Computed values

TiCoPtAl (R3m), palladium atom occupying a platinum lattice site, 1 of 8 replaced by DFT (PBEsol) -> lattice parameter along the a axis 4.255 Å, cell parameter along the c axis 10.41 Å, average nearest-neighbor distance at the 8-coordinate dopant site 2.596 Å, ΔV_atom/V_atom -0.112 %